Nb13CuO33 (space group No. 12) (+3% equibiaxial strain in (100)) was studied in HSE06 hybrid DFT, where its calculated lowest direct bandgap equals 2.501 eV, its strain energy Es equals 21.60 meV atom⁻¹ and its mean biaxial stress (tension positive) equals 7.803 GPa.